Within r2SCAN+rVV10, a surface Cu atom (bonded to O, and to C, O and Mo of the adsorbate; 0.7 Å below the adsorbate-free surface's top heavy atom) beside intact adsorbed Mo(CO)6 on clean Cu2O(111) surface (areal coverage of 0.81 per square nanometer) (remark: another termination may be more stable; the surface is metastable, as it has a lower form; partly dissociated, with a bond stretched by over 18%; includes a rearrangement of the slab; a bond of the surface opens) is found to have a d_Cu-O of 1.91 Å, a Cu–C bond length to the adsorbate of 2.00 Å, a Cu–O bond length to the adsorbate of 2.34 Å and a Cu–Mo bond length to the adsorbate of 2.77 Å.